1. Sr4Ag(010) [Fdd2], 7.5 Å thick: PBEsol work function φ 2.60 eV
2. LaRuZn, (10-10)-oriented film, slab thickness of about 12 Å, indexed in the ordered cell, La atoms nearest the surface replaced with Nd: PBEsol work function φ 3.10 eV
3. Sc3IrGa2Al3, (10-10)-oriented film, slab thickness of about 12 Å, indexed in the ordered cell, Ga atoms nearest the surface replaced with Si: HSE06 work function φ 3.29 eV
4. Ti4AlSb(110) [C2/m], 13.6 Å thick: r2SCAN+SOC work function φ 2.99 eV
5. YCu2Zn(100) [Pnma], 10.2 Å thick: LDA work function φ 3.98 eV
6. Ba5Mg(110) [P4/mmm], 12.3 Å thick: r2SCAN+D3(BJ) work function φ 2.35 eV
7. TiPd4Al3(11-20) [R-3m], 4.3 Å thick: WC work function φ 4.47 eV
8. HfPtPdCu(100) [I-4m2], 5.9 Å thick: SOGGA work function φ 4.40 eV
9. In2AlSb3(100) [Pmmn], 10.0 Å thick: SOGGA work function φ 4.09 eV
10. Zr2TiNbN4(110) [P4mm], 8.9 Å thick: HSE06 work function φ 2.37 eV
11. YFe2Ge2(100) [I4/mmm], 7.9 Å thick: HISS (remark: doubtful) work function φ 4.29 eV
12. AgAl [P4/mmm], (100) surface, 10.0 Å film: r2SCAN+SOC work function φ 4.23 eV
13. Mg2Pd [I4/mcm], (101) surface, 8.4 Å film: r2SCAN+SOC work function φ 3.82 eV
14. CoPt2Ge4(110) [C2/m], 9.5 Å thick: HSE12 work function φ 4.63 eV
15. Ag7Cu3(101) [P4/mmm], 8.4 Å thick: SOGGA work function φ 4.30 eV
16. La6Sn3O2(101) [I4/mmm], 4.8 Å thick: PBEsol work function φ 2.35 eV
17. Pd3Ge(010) [Pnma], 7.8 Å thick: SG4 work function φ 4.32 eV
18. MgIr2Sn2(10-10) [P-3m1], 11.6 Å thick: r2SCAN+SOC work function φ 4.65 eV
19. Au3CuIn [P21/c], (001) surface, 12.5 Å film: PBEsol work function φ 4.63 eV
20. Co3Ni(100) [Pmmn], 6.0 Å thick: mBEEF work function φ 4.83 eV
21. ScAgSn(10-10) [P63mc], 7.9 Å thick: LDA work function φ 4.72 eV
22. MgNi3(0001) [P63/mmc], 8.2 Å thick: SOGGA work function φ 4.43 eV
23. TaRu2In(110) [Fm-3m], 8.9 Å thick: PBEsol work function φ 4.52 eV
24. NbRu3Ge2(110) [P4/mmm], 4.2 Å thick: r²SCAN work function φ 4.60 eV